Task: estimate the LC-ωPBE-D3(BJ)/SMD//B3LYP-D4 result for the oxidation of the Si–H bond in the silicon cluster model SiH(SiH3)(OH)–H by peracetic acid in water (3 extra explicit H2O, [etchant] = 1 M, multistep oxidation pathway) (remark: this method missed its lab check).
Answer: complexation free energy at 25 °C (reactant complex minus separated reactants) 18.7 kJ mol⁻¹, relative free energy ΔG of the adduct IM1 at 25 °C (separated reactants taken as zero) 79.2 kJ mol⁻¹, relative Gibbs energy of TS2 (2 H transfers, 25 °C, separated reactants = 0) 73.6 kJ mol⁻¹, Gibbs energy ΔG of the 2nd intermediate (addition complex) relative to the infinitely separated reactants at 25 °C 32.7 kJ mol⁻¹, Gibbs energy of the third transition state relative to the separated reactants (H-O forms, Si-H breaks, O-O breaks and 3 H transfers, 25 °C) 114.3 kJ/mol and Gibbs free energy of the product complex relative to the separated reactants at 25 °C -428.6 kJ mol⁻¹

Task: estimate the LC-ωPBE-D3(BJ)/SMD//B3LYP-D4 result for the hydrolysis of the Si–C bond in Si(OH)3-CH2SiH3 (a cluster model of SiC or SiCO) by water in aqueous solution (neat H₂O, associative path, 6 added explicit H₂O) (remark: this method missed its lab check).
Answer: complexation free energy at 25 °C (reactant complex minus separated reactants) 9.5 kJ mol⁻¹, Gibbs free energy of the intermediate (adduct) relative to the separated reactants at 25 °C 65.6 kJ mol⁻¹, second transition-state free energy at 25 °C for silicon–carbon bond cleavage with 2 hydrogen transfers, referenced to infinitely separated reactants 185.3 kJ mol⁻¹ and Gibbs free energy of the product complex relative to the separated reactants at 25 °C -68.3 kJ mol⁻¹

Q: What does LC-ωPBE-D3(BJ)/SMD//B3LYP-D4 give for the Ti-N bond-breaking reaction in wet etching of an oxidized titanium nitride surface (modeled as the cluster Ti(OH)3-NHTi(OH)3) by aqueous NH3 (microsolvated by 3 extra waters, 1 mol/L etchant, metal binds the entering ligand first) (remark: this method missed its lab check; includes the metal's uptake of water; the metal may hold too few waters; forms with a further bridge, which can be much lower, were left out)?
A: The complexation free energy at 25 °C (reactant complex minus separated reactants) is -32.4 kJ mol⁻¹, the ΔG‡(TS1) vs. separated reactants (Ti–N formation, 25 °C) is 2.8 kJ mol⁻¹, the ΔG(INT) relative to isolated reactants (bond unbroken, new metal-bound group other than H₂O, T = 25 °C) is -28.4 kJ mol⁻¹ and the Gibbs free energy of the product complex relative to the separated reactants at 25 °C is -84.3 kJ mol⁻¹.

Task: estimate the DLPNO-CCSD(T)/CBS//B3LYP-D4 plus ωB97M-V/SMD solvation result for the aqueous cleavage of the Si-H bond of SiH3-H by water (helped by H3PO4) (3 further explicit waters, etchant at 1 mol/L, direct path with no adduct) (remark: this method missed its lab check).
Answer: complexation free energy at 25 °C (reactant complex minus separated reactants) 28.1 kJ mol⁻¹, ΔGTS relative to the free reactants at 25 °C (Si–O formed, Si–H broken, 4 H transferred) 142.7 kJ mol⁻¹ and Gibbs free energy of the product complex relative to the separated reactants at 25 °C -31.7 kJ mol⁻¹

Task: estimate the DLPNO-CCSD(T)/CBS//B3LYP-D4 plus ωB97M-V/SMD solvation result for the aqueous cleavage of the Si-Si bond of SiH2-SiH2 in the ring SiH2(SiH2)4 (a cluster model of amorphous silicon) by water (direct pathway with no adduct intermediate, in pure water, 3 extra water molecules treated explicitly) (remark: this method missed its lab check).
Answer: complexation free energy at 25 °C (reactant complex minus separated reactants) 25.6 kJ mol⁻¹, Gibbs free energy of TS1 relative to the separated reactants (Si-O formation, Si-Si cleavage, 2 H transfers) at 25 °C 136.1 kJ mol⁻¹, relative free energy of the post-cleavage intermediate carrying a new group on its center (25 °C, sum of isolated reactants set to zero) 114.7 kJ mol⁻¹, relative Gibbs energy of TS2 (2 H transfers, 25 °C, separated reactants = 0) 116.7 kJ mol⁻¹ and Gibbs free energy of the product complex relative to the separated reactants at 25 °C -44.3 kJ mol⁻¹

Q: What does LC-ωPBE-D3(BJ)/SMD//B3LYP-D4 give for aqueous Si-O hydrolysis of low-k OSG (cluster model Si(CH3)(OH)2-OSiH3) (without additional explicit water molecules, etchant 1 mol L⁻¹, associative route) (remark: this method missed its lab check)?
A: The complexation free energy at 25 °C (reactant complex minus separated reactants) is 9.0 kJ mol⁻¹, the ΔG‡(TS1) vs. separated reactants (Si–O formation, 25 °C) is 125.8 kJ mol⁻¹, the Gibbs free energy of the intermediate (adduct) relative to the separated reactants at 25 °C is 118.7 kJ mol⁻¹, the ΔG(TS2, Si–O cleavage + H transfer) vs. separated reactants at 25 °C is 153.4 kJ mol⁻¹ and the Gibbs free energy of the product complex relative to the separated reactants at 25 °C is 30.1 kJ mol⁻¹.

Task: estimate the LC-ωPBE-D3(BJ)/SMD//B3LYP-D4 result for aqueous W-O scission with HF as the etching species (WO2(OH)-OWO2OH cluster for WO3) (microsolvated by 3 extra waters, 1 mol/L etchant, metal binds the entering ligand first) (remark: this method missed its lab check; includes the metal's uptake of water; the metal may hold too few waters; forms with a further bridge, which can be much lower, were left out).
Answer: complexation free energy at 25 °C (reactant complex minus separated reactants) -21.4 kJ mol⁻¹, Gibbs free energy at 25 °C of intermediate Int1 (after the metal binds a new ligand other than water, before bond cleavage) referenced to the infinitely separated reactants -63.0 kJ mol⁻¹, free energy of the hydrogen-transfer transition state TS2 with respect to the isolated reactants at 25 °C -11.2 kJ mol⁻¹, ΔG of the second intermediate vs. separated reactants (bond intact, new ligand other than H2O on the metal, 25 °C) -41.2 kJ mol⁻¹ and Gibbs free energy of TS3 (W-O bond cleavage) relative to the separated reactants at 25 °C -15.3 kJ mol⁻¹

Task: estimate the PBE0-D3(BJ)/SMD//B3LYP-D4 result for the aqueous cleavage of the Si-N bond of SiF3-NHSiH3 (a cluster model of silicon nitride) by OH⁻ (4 further explicit waters, etchant at 1 mol/L, associative path) (remark: this method missed its lab check).
Answer: complexation free energy at 25 °C (reactant complex minus separated reactants) 5.1 kJ mol⁻¹, relative free energy ΔG of the adduct IM1 at 25 °C (separated reactants taken as zero) -67.4 kJ mol⁻¹, free energy of the hydrogen-transfer transition state TS2 with respect to the isolated reactants at 25 °C -17.3 kJ mol⁻¹, Gibbs energy ΔG of the 2nd intermediate (addition complex) relative to the infinitely separated reactants at 25 °C -23.3 kJ mol⁻¹, Gibbs energy of the third reaction intermediate (adduct) minus the summed Gibbs energies of the individual reactants at 25 °C -31.8 kJ mol⁻¹ and Gibbs free energy of the product complex relative to the separated reactants at 25 °C -88.4 kJ mol⁻¹

Q: What does PBE0-D3(BJ)/SMD//B3LYP-D4 give for the aqueous cleavage of the Ga-N bond of GaCl2(H2O)-NHGa(OH)2(H2O) (a cluster model of GaN) by HF (3 further explicit waters, etchant at 1 mol/L, a path on which the metal first binds the new group) (remark: this method missed its lab check; includes the metal's uptake of water; the metal may hold too few waters; forms with a further bridge, which can be much lower, were left out)?
A: The complexation free energy at 25 °C (reactant complex minus separated reactants) is -3.8 kJ mol⁻¹, the ΔG‡(TS1) vs. separated reactants (Ga–F formation, 25 °C) is 24.6 kJ mol⁻¹, the ΔG(INT) relative to isolated reactants (bond unbroken, new metal-bound group other than H₂O, T = 25 °C) is -19.7 kJ mol⁻¹, the Gibbs free energy of TS2 (Ga–N bond cleavage) relative to the separated reactants at 25 °C is 44.5 kJ mol⁻¹ and the Gibbs free energy of the product complex relative to the separated reactants at 25 °C is -38.2 kJ mol⁻¹.

Q: What does r2SCAN-D4/SMD//B3LYP-D4 give for aqueous Si–Ge hydrolysis (cluster: Si(GeH3)2(OH)-GeH3, model for: SiGe, reagent: H2O, assisting species: H3PO4) (3 more waters included explicitly, 1 mol dm⁻³ etchant, proceeds directly with no adduct) (remark: this method missed its lab check)?
A: The complexation free energy at 25 °C (reactant complex minus separated reactants) is 3.1 kJ mol⁻¹, the G(TS1) − G(separated reactants) at 25 °C (forming Si–O and breaking Si–Ge with H transfer) is 94.4 kJ mol⁻¹, the relative free energy of the post-cleavage intermediate carrying a new group on its center (25 °C, sum of isolated reactants set to zero) is 74.2 kJ mol⁻¹, the relative Gibbs energy of TS2 (2 H transfers, 25 °C, separated reactants = 0) is 64.3 kJ mol⁻¹ and the Gibbs free energy of the product complex relative to the separated reactants at 25 °C is -51.0 kJ mol⁻¹.

Task: estimate the ωB97M-V/C-PCM//B3LYP-D4 result for the aqueous-phase reaction of F⁻ with Ge(GeH3)(SiH3)2-H (SiGe cluster model) that breaks the Ge-H bond (3 more waters included explicitly, 1 mol dm⁻³ etchant, proceeds directly with no adduct) (remark: this method missed its lab check).
Answer: complexation free energy at 25 °C (reactant complex minus separated reactants) 47.6 kJ mol⁻¹, free energy barrier measured from the isolated reactants at 25 °C for forming Ge–F and breaking Ge–H with H transfer 195.4 kJ mol⁻¹ and Gibbs free energy of the product complex relative to the separated reactants at 25 °C 54.9 kJ mol⁻¹

Task: estimate the r2SCAN-D4/SMD//B3LYP-D4 result for Ge-Si bond breaking by OH⁻(aq) in SiGe modeled as a GeH2(SiH3)-SiH3 cluster (2 more waters included explicitly, 1 mol dm⁻³ etchant, proceeds directly with no adduct) (remark: this method missed its lab check).
Answer: complexation free energy at 25 °C (reactant complex minus separated reactants) 27.2 kJ mol⁻¹, free energy ΔG at 25 °C of the first activated complex, in which Ge-O forms as Ge-Si breaks, taking the separated reactants as zero 103.3 kJ mol⁻¹, relative free energy of the post-cleavage intermediate carrying a new group on its center (25 °C, sum of isolated reactants set to zero) 96.0 kJ mol⁻¹, free energy of the hydrogen-transfer transition state TS2 with respect to the isolated reactants at 25 °C 92.6 kJ mol⁻¹ and Gibbs free energy of the product complex relative to the separated reactants at 25 °C 28.0 kJ mol⁻¹

Task: estimate the PBE0-D3(BJ)/SMD//B3LYP-D4 result for the aqueous cleavage of the In-O bond of In(OH)2(H2O)-OSn(OH)3 (a cluster model of an oxide of In, Ga, Zn or Sn, such as IGZO or ITO) by water (hydrolytic cleavage in neat water with 3 additional explicit waters) (remark: this method missed its lab check; includes the metal's uptake of water; the metal may hold too few waters; forms with a further bridge, which can be much lower, were left out).
Answer: complexation free energy at 25 °C (reactant complex minus separated reactants) -75.7 kJ mol⁻¹, Gibbs free energy of activation for In–O bond cleavage at 25 °C relative to the separated reactants -33.3 kJ mol⁻¹ and Gibbs free energy of the product complex relative to the separated reactants at 25 °C -58.0 kJ mol⁻¹

Task: estimate the DLPNO-CCSD(T)/CBS//B3LYP-D4 plus ωB97M-V/SMD solvation result for B–O bond cleavage in B(OH)2-OSi(OH)3 (a borosilicate glass cluster model) by HF2⁻ in aqueous solution (microsolvated by 2 extra waters, 1 mol/L etchant, associative route) (remark: this method missed its lab check).
Answer: complexation free energy at 25 °C (reactant complex minus separated reactants) 4.9 kJ mol⁻¹, ΔG‡(TS1) vs. separated reactants (B–F formation, 25 °C) 55.3 kJ mol⁻¹, Gibbs free energy of the intermediate (adduct) relative to the separated reactants at 25 °C 4.9 kJ mol⁻¹, ΔG(TS2, B–O cleavage + H transfer) vs. separated reactants at 25 °C 41.1 kJ mol⁻¹ and Gibbs free energy of the product complex relative to the separated reactants at 25 °C -17.6 kJ mol⁻¹

Task: estimate the ωB97M-V/C-PCM//B3LYP-D4 result for the aqueous cleavage of the Si-Ge bond of Si(OH)2-Ge on an edge of a ten-atom cage cut from silicon and capped with H, as on a (100) face, with Si elsewhere (a cluster model of SiGe) by F⁻ (microsolvated by 3 extra waters, 1 mol/L etchant, associative route) (remark: this method missed its lab check).
Answer: complexation free energy at 25 °C (reactant complex minus separated reactants) 9.0 kJ mol⁻¹, ΔG‡(TS1) vs. separated reactants (Si–F formation, 25 °C) 28.1 kJ mol⁻¹, relative free energy ΔG of the adduct IM1 at 25 °C (separated reactants taken as zero) 1.1 kJ mol⁻¹, Gibbs free energy of TS2 (Si–Ge bond cleavage) relative to the separated reactants at 25 °C 1.4 kJ mol⁻¹, ΔG(IM2) relative to isolated reactants (bond cleaved, new group on central atom, T = 25 °C) -19.0 kJ mol⁻¹ and ΔG(separated reactants → H-transfer TS3) at 25 °C 5.5 kJ mol⁻¹

Task: estimate the ωB97M-V/C-PCM//B3LYP-D4 result for the aqueous cleavage of the Si-O bond of Si(GeH3)3-OH (a cluster model of SiGe) by H3PO4 (3 further explicit waters, etchant at 1 mol/L, direct path with no adduct) (remark: this method missed its lab check).
Answer: complexation free energy at 25 °C (reactant complex minus separated reactants) 24.0 kJ mol⁻¹, relative free energy of the transition state with respect to the separated reactants, one Si-O bond forms, another Si-O bond breaks and H transfers, 25 °C 73.5 kJ mol⁻¹ and Gibbs free energy of the product complex relative to the separated reactants at 25 °C 13.3 kJ mol⁻¹

Q: What does PBE0-D3(BJ)/SMD//B3LYP-D4 give for the cleavage of the Zr–O bond by aqueous F⁻ in the Zr(OH)3-OZr(OH)3 cluster model of ZrO2 (microsolvated by 4 extra waters, 1 mol/L etchant, metal binds the entering ligand first) (remark: this method missed its lab check; includes the metal's uptake of water; the metal may hold too few waters; forms with a further bridge, which can be much lower, were left out)?
A: The complexation free energy at 25 °C (reactant complex minus separated reactants) is -47.7 kJ mol⁻¹, the ΔG‡(TS1) vs. separated reactants (Zr–F formation, 25 °C) is -16.5 kJ mol⁻¹, the ΔG(INT) relative to isolated reactants (bond unbroken, new metal-bound group other than H₂O, T = 25 °C) is -86.4 kJ mol⁻¹, the Gibbs free energy of TS2 (Zr–O bond cleavage) relative to the separated reactants at 25 °C is -35.3 kJ mol⁻¹ and the Gibbs free energy of the product complex relative to the separated reactants at 25 °C is -65.8 kJ mol⁻¹.

Task: estimate the ωB97M-V/C-PCM//B3LYP-D4 result for the aqueous cleavage of the In-O bond of In(OH)2(H2O)-OIn(OH)2(H2O) (a cluster model of In2O3) by H2PO4⁻ (3 further explicit waters, etchant at 1 mol/L, a path on which the metal first binds the new group) (remark: this method missed its lab check; includes the metal's uptake of water; the metal may hold too few waters; forms with a further bridge, which can be much lower, were left out).
Answer: complexation free energy at 25 °C (reactant complex minus separated reactants) -80.1 kJ mol⁻¹, Gibbs free energy of the first transition state (In-O bond formation and H transfer) relative to the separated reactants at 25 °C -85.0 kJ mol⁻¹, ΔG(INT) relative to isolated reactants (bond unbroken, new metal-bound group other than H₂O, T = 25 °C) -130.2 kJ mol⁻¹, Gibbs free energy of TS2 (In–O bond cleavage) relative to the separated reactants at 25 °C -87.2 kJ mol⁻¹ and Gibbs free energy of the product complex relative to the separated reactants at 25 °C -95.6 kJ mol⁻¹

Q: What does ωB97M-V/C-PCM//B3LYP-D4 give for the cleavage of the Si-N bond in SiH(OH)2-NHSiH3 (Si3N4 cluster model) by aqueous HF in the presence of H3PO4 (associative route in 1 M pre-associated etchant with 3 extra explicit solvent waters) (remark: this method missed its lab check)?
A: The complexation free energy at 25 °C (reactant complex minus separated reactants) is 23.2 kJ mol⁻¹, the Gibbs free energy of the first transition state (Si-F bond formation and 2 H transfers) relative to the separated reactants at 25 °C is 47.3 kJ mol⁻¹, the Gibbs free energy of the intermediate (adduct) relative to the separated reactants at 25 °C is -10.9 kJ mol⁻¹ and the Gibbs free energy of the product complex relative to the separated reactants at 25 °C is -43.5 kJ mol⁻¹.

Task: estimate the LC-ωPBE-D3(BJ)/SMD//B3LYP-D4 result for the combined attack of HF and H3O⁺ on a Si(OH)3-GeH3 cluster representing SiGe with Si–Ge bond rupture in aqueous medium (associative route in 1 M pre-associated etchant with 3 extra explicit solvent waters) (remark: this method missed its lab check).
Answer: complexation free energy at 25 °C (reactant complex minus separated reactants) 21.0 kJ mol⁻¹, Gibbs free energy of the first transition state (Si-F bond formation and 2 H transfers) relative to the separated reactants at 25 °C 68.5 kJ mol⁻¹, relative free energy ΔG of the adduct IM1 at 25 °C (separated reactants taken as zero) 50.4 kJ mol⁻¹, Gibbs free energy of TS2 (Si–Ge bond cleavage) relative to the separated reactants at 25 °C 96.6 kJ mol⁻¹, ΔG(IM2) relative to isolated reactants (bond cleaved, new group on central atom, T = 25 °C) 85.5 kJ mol⁻¹ and Gibbs free energy of the product complex relative to the separated reactants at 25 °C -87.2 kJ mol⁻¹

Q: What does PBE0-D3(BJ)/SMD//B3LYP-D4 give for aqueous Sn-O scission with H3PO4 as the etching species (Sn(OH)3-OSn(OH)3 cluster for SnO2) (1 further explicit water, [etchant] = 1 M, path with the metal binding the incoming group first) (remark: this method missed its lab check; includes the metal's uptake of water; the metal may hold too few waters; forms with a further bridge, which can be much lower, were left out)?
A: The complexation free energy at 25 °C (reactant complex minus separated reactants) is -27.0 kJ mol⁻¹, the Gibbs free energy at 25 °C of intermediate Int1 (after the metal binds a new ligand other than water, before bond cleavage) referenced to the infinitely separated reactants is -69.2 kJ mol⁻¹, the free energy of the hydrogen-transfer transition state TS2 with respect to the isolated reactants at 25 °C is -52.1 kJ mol⁻¹, the ΔG of the second intermediate vs. separated reactants (bond intact, new ligand other than H2O on the metal, 25 °C) is -63.7 kJ mol⁻¹ and the Gibbs free energy of the product complex relative to the separated reactants at 25 °C is -31.5 kJ mol⁻¹.

Q: What does DLPNO-CCSD(T)/CBS//B3LYP-D4 plus ωB97M-V/SMD solvation give for acid hydrolysis of the Si–Ge bond in the SiGe cluster model SiH2(OH)-GeH3 by aqueous H3O⁺ (3 more waters included explicitly, 1 mol dm⁻³ etchant, proceeds directly with no adduct) (remark: this method missed its lab check; probably too high, as the hydronium must stay beside the bond)?
A: The complexation free energy at 25 °C (reactant complex minus separated reactants) is 31.9 kJ mol⁻¹, the G(TS1) − G(separated reactants) at 25 °C (forming Si–O and breaking Si–Ge with H transfer) is 140.4 kJ mol⁻¹, the relative free energy of the post-cleavage intermediate carrying a new group on its center (25 °C, sum of isolated reactants set to zero) is 122.8 kJ mol⁻¹ and the Gibbs free energy of the product complex relative to the separated reactants at 25 °C is -43.7 kJ mol⁻¹.

Task: estimate the ωB97M-V/SMD//B3LYP-D4 result for acid hydrolysis of the In–N bond in the InN cluster model In(NH2)2(NH3)-NHIn(NH2)2(NH3) by aqueous H3O⁺ (hydrolysis reaction, 3 additional explicit waters, etchant concentration 1 mol/L) (remark: this method missed its lab check; includes the metal's uptake of water; the metal may hold too few waters; forms with a further bridge, which can be much lower, were left out).
Answer: complexation free energy at 25 °C (reactant complex minus separated reactants) -347.2 kJ mol⁻¹, Gibbs free energy of activation for In–N bond cleavage at 25 °C relative to the separated reactants -269.3 kJ mol⁻¹ and Gibbs free energy of the product complex relative to the separated reactants at 25 °C -304.0 kJ mol⁻¹

Task: estimate the LC-ωPBE-D3(BJ)/SMD//B3LYP-D4 result for aqueous HF2⁻ etching of the Si–O bond in Si(C(CH3)3)(OH)2-OSiH3, a cluster model of a low-κ film or silane monolayer (microsolvated by 3 extra waters, 1 mol/L etchant, associative route) (remark: this method missed its lab check).
Answer: complexation free energy at 25 °C (reactant complex minus separated reactants) 18.3 kJ mol⁻¹, ΔG‡(TS1) vs. separated reactants (Si–F formation, 25 °C) 80.2 kJ mol⁻¹, Gibbs free energy of the intermediate (adduct) relative to the separated reactants at 25 °C 66.8 kJ mol⁻¹, ΔG(TS2, Si–O cleavage + H transfer) vs. separated reactants at 25 °C 66.4 kJ mol⁻¹ and Gibbs free energy of the product complex relative to the separated reactants at 25 °C 12.9 kJ mol⁻¹